Simulation summary

Task: estimate the r²SCAN+rVV10 result for an O dangling bond (backed by three Hf) with F in place of the O near the interface of amorphous HfO2 on monolayer MoS2 (depth in a-HfO₂ = 1.5 Å, relative to interface 2) (remark: one site in one model; not checked against measurements).
Answer: passivation reaction energy (negative if exothermic) exchanging atoms with F2 molecules and O2 molecules (Fermi level at mid-gap of monolayer MoS2) -2.69 eV

Q: What does HSE06+D3(BJ) give for an O dangling bond (backed by one Al and one H) with F in place of the O near the interface of amorphous Al2O3 on monolayer WSe2 (depth in a-Al₂O₃ = 0.8 Å, relative to interface 2) (remark: one site in one model; includes a wider rearrangement of the stack; its depth differs with its charge; not checked against measurements)?
A: The passivation reaction energy (negative if exothermic) exchanging atoms with F2 molecules and O2 molecules (Fermi level at mid-gap of monolayer WSe2) is -1.92 eV.